DFT results

4H-SiC, pair made of Mg on the Si site and F on the C site, 4H polytype, charge 0, spin 1/2, on the hexagonal site of C and the quasi-cubic site of Si, about C1 symmetry, nucleus: C with 4 Si at 1.85 to 1.90 Å, 1.85 Å from the atom with the most spin; r2SCAN on HSE06 geometries (remark: this charge is never the stable one); net spin on the atom (in its Voronoi cell): 0.048 electrons
monoclinic HfO2 (P2_1/c), pair made of W on the Hf site and Mg on the Hf site, charge -1, spin 1/2, about C1 symmetry, nucleus: Hf with 7 O at 2.04 to 2.23 Å, 3.42 Å from the atom with the most spin; r2SCAN on HSE06 geometries; net spin on the atom (in its Voronoi cell): 0.005 electrons